| formula | symmetry | theory | height above the crystal of the lowest other structure found, in a learned potential at its own relaxed structures [meV per atom] |
|---|---|---|---|
| RbPd$_{2}$Bi$_{2}$ | I4/mmm | the learned potential PET-MAD | -82 |